DFT results

According to SevenNet-l3i5+D3(BJ) (machine-learned potential), HfZrSi<sub>2</sub>N<sub>4</sub>O<sub>2</sub> in P1 has an isotropic shear modulus μ (Hill approximation) of 54.15 GPa and a polycrystalline Young's modulus (Hill) of 137.6 GPa.
According to PET-OMat-S (machine-learned potential), Ba<sub>2</sub>ScTaO<sub>6</sub> in P4/mmm has an isotropic shear modulus μ (Hill approximation) of 90.72 GPa, a polycrystalline Young's modulus (Hill) of 224.2 GPa, a C<sub>11</sub> of 288.2 GPa, a C<sub>12</sub> of 84.82 GPa, a C<sub>13</sub> of 78.31 GPa and a C<sub>33</sub> of 223.3 GPa.
At the MACE-MPA-0 (machine-learned potential) level, MnFePt3Ni3 in P-4m2 shows an isotropic shear modulus μ (Hill approximation) of 91.69 GPa, a polycrystalline Young's modulus (Hill) of 240.3 GPa, a C<sub>11</sub> of 287.6 GPa, a C<sub>12</sub> of 175.3 GPa, a C<sub>13</sub> of 165.8 GPa and a C<sub>33</sub> of 310.8 GPa.
At the PET-MAD-S 1.6 (machine-learned potential) level, InAl2P2N in P3m1 (remark: doubtful: the cell is unstable against strain in DFT) shows an isotropic shear modulus μ (Hill approximation) of 36.30 GPa, a polycrystalline Young's modulus (Hill) of 96.27 GPa, a C<sub>11</sub> of 125.1 GPa, a C<sub>12</sub> of 72.56 GPa, a C<sub>13</sub> of 59.21 GPa and a C<sub>33</sub> of 212.7 GPa.
According to PBE+D3(BJ), Ga2TeSe in P-6m2 has an isotropic shear modulus μ (Hill approximation) of 17.58 GPa, a polycrystalline Young's modulus (Hill) of 43.85 GPa, a C<sub>11</sub> of 80.16 GPa, a C<sub>12</sub> of 21.32 GPa, a C<sub>13</sub> of 12.07 GPa and a C<sub>33</sub> of 33.91 GPa.
At the PET-OMAD-S (machine-learned potential) level, PVO<sub>4</sub> in I4<sub>1</sub>/a shows an isotropic shear modulus μ (Hill approximation) of 70.15 GPa, a polycrystalline Young's modulus (Hill) of 188.5 GPa, a C<sub>11</sub> of 373.1 GPa, a C<sub>12</sub> of 141.5 GPa, a C<sub>13</sub> of 136.1 GPa and a C<sub>33</sub> of 263.3 GPa.
According to PET-OMat-S+D3(BJ) (machine-learned potential), HfSSe in P3m1 has an isotropic shear modulus μ (Hill approximation) of 28.64 GPa, a polycrystalline Young's modulus (Hill) of 69.60 GPa, a C<sub>11</sub> of 130.0 GPa, a C<sub>12</sub> of 27.98 GPa, a C<sub>13</sub> of 10.96 GPa and a C<sub>33</sub> of 50.27 GPa.
At the PET-OMat-S (machine-learned potential) level, ScY<sub>2</sub>Al<sub>2</sub>N<sub>5</sub> in C2/m shows an isotropic shear modulus μ (Hill approximation) of 88.70 GPa, a polycrystalline Young's modulus (Hill) of 223.1 GPa, a Hill-averaged Poisson ratio of 0.258, a polycrystalline P-wave velocity of 7.553 km/s, a shear sound speed (polycrystalline) of 4.315 km/s and an elastic Debye temperature θ<sub>D</sub> of 622.0 K.
At the PET-OMAD-S (machine-learned potential) level, Mg<sub>2</sub>HgSeTe<sub>2</sub> in I-4m2 shows an isotropic shear modulus μ (Hill approximation) of 10.70 GPa, a polycrystalline Young's modulus (Hill) of 29.42 GPa, a C<sub>11</sub> of 58.06 GPa, a C<sub>12</sub> of 27.38 GPa, a C<sub>13</sub> of 35.45 GPa and a C<sub>33</sub> of 42.35 GPa.
At the MACE-MPA-0 (machine-learned potential) level, In4PAs3 in R3m shows an isotropic shear modulus μ (Hill approximation) of 22.28 GPa, a polycrystalline Young's modulus (Hill) of 59.07 GPa, a C<sub>11</sub> of 92.99 GPa, a C<sub>12</sub> of 41.46 GPa, a C<sub>13</sub> of 34.90 GPa and a C<sub>33</sub> of 99.95 GPa.
At the Tersoff (force field) level, Ge in Cmcm shows an isotropic shear modulus μ (Hill approximation) of 32.22 GPa, a polycrystalline Young's modulus (Hill) of 82.52 GPa, a Hill-averaged Poisson ratio of 0.280, a Vickers hardness predicted by an empirical model of 4.866 GPa, a polycrystalline P-wave velocity of 4.682 km/s and a shear sound speed (polycrystalline) of 2.586 km/s. In the lab, Ge (Fd-3m) shows a shear modulus of 56.4 GPa (treated as isotropic solid), a Young's modulus of 141 GPa (orientation average), a microindentation hardness of 7.644 GPa and a longitudinal speed of sound of 5400 m/s (low frequency). In the lab, Ge (cubic, Fd-3m) shows a transverse speed of sound of 3.2 km/s. In the lab, Ge (diamond, Fd-3m) shows a Poisson's ratio of 0.26 (300 K).
At the SevenNet-0+D3(BJ) (machine-learned potential) level, LiBiO3 in R-3 shows an isotropic shear modulus μ (Hill approximation) of 24.18 GPa, a polycrystalline Young's modulus (Hill) of 65.15 GPa, a C<sub>11</sub> of 155.5 GPa, a C<sub>12</sub> of 73.62 GPa, a C<sub>13</sub> of 31.14 GPa and a C<sub>33</sub> of 93.59 GPa.
At the MACE-MPA-0 (machine-learned potential) level, Mn4HgPb in P-6m2 (remark: not the ground state) shows an isotropic shear modulus μ (Hill approximation) of 16.70 GPa, a polycrystalline Young's modulus (Hill) of 46.40 GPa, a C<sub>11</sub> of 100.5 GPa, a C<sub>12</sub> of 91.14 GPa, a C<sub>13</sub> of 25.04 GPa and a C<sub>33</sub> of 146.7 GPa.
According to MACE-MPA-0 (machine-learned potential), Mg<sub>3</sub>SiTe in Pmmm has an isotropic shear modulus μ (Hill approximation) of 13.82 GPa and a polycrystalline Young's modulus (Hill) of 37.04 GPa.
According to MACE-MPA-0 (machine-learned potential), Sc3BiO6 in R-3 (R3 order with 12% unlike pairs) has an isotropic shear modulus μ (Hill approximation) of 52.72 GPa, a polycrystalline Young's modulus (Hill) of 140.2 GPa, a highest Γ-point phonon frequency of the simulation cell of 640.0 cm-1, a ΔE relative to the R3 ordered structure (50% unlike pairs) of 12.44 meV/atom, a Hill-averaged Poisson ratio of 0.330 and a polycrystalline P-wave velocity of 6.105 km/s.
According to SevenNet-0 (machine-learned potential), Sn2SiGeO8 in Cmmm has an isotropic shear modulus μ (Hill approximation) of 108.7 GPa and a polycrystalline Young's modulus (Hill) of 279.4 GPa.